HSE06 at r²SCAN's lattice predicts that C on As's site next to interstitial Li in zinc-blende GaAs (F-43m) (charge 0, C3v symmetry, local vibrational mode: the 2nd highest of 4, 2-fold degenerate) has a harmonic wavenumber (64-site cell, one k-point) of 545 cm-1.

r²SCAN+rVV10 gives the band of the bend of OH bonded to two Zn (the higher in wavenumber of 2 such; one mode per cell) at the reacting site after the step O-H* + MoO2Cl2 → O-MoO2Cl* + HCl on amorphous InGaZnO4 with 6.9 OH per nm² (1.2 nm² cell) (remark: such values missed their lab check in r2SCAN+rVV10; one small patch, and a learned potential made the glass; the product may have lower forms) a harmonic wavenumber of 809 cm-1.

r²SCAN+rVV10 gives a loss peak (mostly the symmetric C-H stretch of CH3 bonded to N) in the infrared difference spectrum (after less before, reacting groups only, field normal to the surface, 20 cm-1 line width) of the step N-Hf(NH2)(NMe2)2* + NH3 → N-Hf(NH2)2(NMe2)* + HNMe2 (earlier: Hf(NMe2)4 binds at N-H and loses NMe2 as HNMe2, then NH3 replaces the grafted group's NMe2 with NH2, releasing HNMe2) on β-Si3N4(0001) covered with NH2 (6.0 nm⁻²) and NH (6.0 nm⁻²) (1.5 nm² cell) (remark: such values missed their lab check in r2SCAN+rVV10; the product may have lower forms) a harmonic wavenumber of 2900 cm-1.

r²SCAN+rVV10 predicts that a gain peak (mostly the O-H stretch of hydrogen-bonded OH bonded to Si) in the infrared difference spectrum (after less before, reacting groups only, field normal to the surface, 20 cm-1 line width) of the step Ta-O-H* + HfCl4 → Ta-O-HfCl3* + HCl (earlier: TaCl5 binds at O-H and loses Cl as HCl, then H2O replaces the grafted group's Cl with OH, releasing HCl (four times)) on α-cristobalite SiO2(101) with 4.9 single silanols per nm² (1.6 nm² cell) (remark: such values missed their lab check in r2SCAN+rVV10; the product may have lower forms) has a harmonic wavenumber of 3489 cm-1.

rev-vdW-DF2 predicts that the band of the C-B stretch of BH2 bonded to C and Si (mixed with the Si-C stretch of C bonded to B and three Si; one mode per cell) at the reacting site after the step BH3(g) → BH2* + H* (at the two atoms of one dimer (bare Si and bare C)) on bare Si(001)-2×1 (2.4 nm² cell) (remark: the product may have lower forms) has a harmonic wavenumber of 1015 cm-1.

DFT (PBEsol) predicts that the band of the C-C stretch of CH bonded to two C and Hf (the lower in wavenumber of 2 such; 2 modes per cell) at the reacting site after the step O-H* + HfCp2Cl2 → O-Hf(C5H5)2Cl* + HCl on hydroxylated (-111) surface of monoclinic HfO2 with 2.3 terminal OH/nm² and 2.3 bridging OH/nm² (1.3 nm² cell) (remark: such values missed their lab check in r2SCAN+rVV10; the product may have lower forms) has a harmonic wavenumber (intensity-weighted mean) of 1137 cm-1.

r2SCAN meta-GGA predicts that B incorporated on the Ga sublattice complexed with a Ga vacancy in hexagonal gallium(III) nitride (charge 0, C1 symmetry, local vibrational mode: the 4th highest of 6, in a phonon gap) (remark: its lab check passed, but had no case like this; the ground state's spin is unsure) has a harmonic wavenumber of 456 cm-1 and a harmonic wavenumber (¹⁰B in place of ¹¹B at the defect's B) of 460 cm-1.

r2SCAN meta-GGA predicts that C incorporated on the Al sublattice complexed with Ga incorporated on the Al sublattice in alpha-aluminum oxide (R-3c) (charge +2, C1 symmetry, local vibrational mode: the highest of 3) (remark: its lab check passed, but had no case like this; a nearby empty level may soften the modes too much) has a harmonic wavenumber of 1413 cm-1, a harmonic wavenumber (¹³C in place of ¹²C at the defect's C) of 1372 cm-1 and a harmonic wavenumber (¹⁸O in place of ¹⁶O at an O 1.29 Å from the defect's C) of 1402 cm-1.

rev-vdW-DF2 gives the band of the twist of NH2 bonded to two Mo (mixed with the rock of NH2 bonded to two Mo; wag of NH2 bonded to two Mo; the lower in wavenumber of 2 such; one mode per cell) at the reacting site after the step N2H4 → NH2* + NH2* (N2H4 dissociates at its N-N bond) on clean Mo(110) surface (1.1 nm² cell) (remark: such values missed their lab check in r2SCAN+rVV10; the product may have lower forms) a harmonic wavenumber of 615 cm-1.

DFT (PBEsol) gives the band of the skeletal bend at N bonded to two C and two W (mixed with the skeletal bend at W bonded to N and 10 W; the 3rd highest in wavenumber of 3 such; one mode per cell) at the reacting site after the step SiMe3(NMe2) → SiMe3* + NMe2* on bare W(110) (1.1 nm² cell) (remark: such values missed their lab check in r2SCAN+rVV10; the product may have lower forms) a harmonic wavenumber of 315 cm-1.

r²SCAN+rVV10 gives the band of the rock of CH3 bonded to Al (the lower in wavenumber of 2 such; one mode per cell) at the reacting site after the step AlMe2(OiPr) → AlMe(OiPr)* + Me* on clean Ru(0001) surface (1.0 nm² cell) (remark: such values missed their lab check in r2SCAN+rVV10; the product may have lower forms) a harmonic wavenumber of 603 cm-1 and a harmonic wavenumber with D in place of H of 462 cm-1.

HSE06 at r²SCAN's lattice gives Y incorporated on the La sublattice complexed with interstitial H in hexagonal lanthana (P-3m1) (charge +1, C1 symmetry, local vibrational mode: the 2nd highest of 3, a bend or wag of H across its bond to O) a harmonic wavenumber of 1111 cm-1.